{"compound": "cubic dicopper selenide", "space_group": "Pn-3m", "method": "r²SCAN", "theoretical lowest direct band-gap energy E_dir [eV]": 1.919, "lab value": "Cu2Se (fluorite, Fm-3m): band gap = 1.2 eV (300 K, direct, uncertain)"}
{"compound": "orthorhombic MoHfSi", "space_group": "Fmmm", "method": "GGA-PBEsol", "longitudinal sound velocity vl (polycrystalline) [km/s]": 5.683, "vt (polycrystal) [km/s]": 3.261, "θD from the mean sound velocity [K]": 429.1}